Calculated properties

crystal  space group  functional  plasma frequency along a [eV]  plasma frequency along b [eV]  plasma frequency along c [eV]  highest plasma frequency of any direction [eV]
Sr3Pd2  I4/mmm, No. 139  r2SCAN+rVV10  3.12  3.12  3.63  3.63
Y5Sb4Te  Immm, No. 71  r2SCAN+rVV10  3.04  3.36  2.84  3.36
Ag4Au3Ga  I4/mmm, No. 139  r2SCAN+rVV10  7.43  7.43  5.54  7.43
Zr4AsTe5  P3m1, No. 156  r2SCAN+rVV10  3.31  3.31  0.43  3.31
In3Se2  R-3m, No. 166  r2SCAN+rVV10  3.85  3.85  3.60  3.85
Pt2Mo-type MoNi2  Immm  r2SCAN+rVV10  7.01  4.81  4.09  7.01
Y4As3S  I4/mmm, No. 139  r2SCAN+rVV10  3.92  3.92  3.74  3.92
PdZnIn  Cmcm, No. 63  r2SCAN+rVV10  7.49  5.00  6.25  7.49
Pd5Te  C2/m, No. 12  r2SCAN+rVV10  4.20  3.94  4.44  4.44
Ta3AlC  Cmcm, No. 63  r2SCAN+rVV10  4.12  2.37  4.11  4.12
Tl5Cd2Te5  C2/m, No. 12  r2SCAN+rVV10  2.07  2.07  2.42  2.42
Hf5Te4  I4/m, No. 87  r2SCAN+rVV10  2.66  2.66  2.73  2.73
orthorhombic lanthanum titanium trioxide  -  r2SCAN+rVV10  0.59  0.49  0.57  0.59
rock-salt gallium(II) telluride  Fm-3m, No. 225  r2SCAN+rVV10  7.77  7.77  7.77  7.77
Pt2ZnGa2  P-3m1  r2SCAN+rVV10  7.07  7.07  5.80  7.07
YTlSn  Cmcm, No. 63  r2SCAN+rVV10  4.06  3.99  6.18  6.18
Li2Pt2Sn  P-3m1, No. 164  r2SCAN+rVV10  7.62  7.62  2.92  7.62